We ran DFT-PBEsol on ordered Sn0.25Si0.75 in Imm2, orthorhombic (+1.6% uniaxial strain along [001], other dimensions held) and found that its softest optical mode frequency at q = 0 (negative if unstable) is 43.33 cm⁻¹.